{"formula": "amorphous InGaZnO4", "case": "Zn atom (bonded to 5 O at 2.01 to 2.23 Å), defect-free, quenched sample 5", "xc": "HSE06 on r2SCAN geometries", "remark": "such values missed their lab check; a learned potential made the glass", "⁶⁷Zn quadrupolar coupling constant C_Q [MHz]": 18.0}